First-principles data

compound	case	method	remark	reaction energy ΔE for taking up the ligand [eV]
bare α-Al2O3(0001)	reaction Al(HCOO)2* + HCOOH(g) → Al(HCOO)3* + H* (on O) at a top Al atom (originally bonded to 3 O), 1.37 nm² cell	r2SCAN+rVV10	not checked against measurements	-2.23